{"formula": "CoSi2", "sg": "I4/mmm, #139", "case": "pressure: 4 GPa", "xc": "WC", "remark": "doubtful: it includes the strain energy of another functional's geometry", "enthalpy relative to the P-3m1 structure [meV/atom]": 57.55}